Simulation summary

Ti_Ga near the a-HfO2/a-InGa3Zn2O8 interface, 0.5 Å from interface 2 in a-InGa3Zn2O8, coordinated by 4 O / HISS (remark: one site in one model; one charge is only metastable; the glass itself may hold the carrier; includes a wider rearrangement of the stack; not converged with the cell's size) / transition level above valence band of amorphous InGa3Zn2O8 (+1/0) 3.93 eV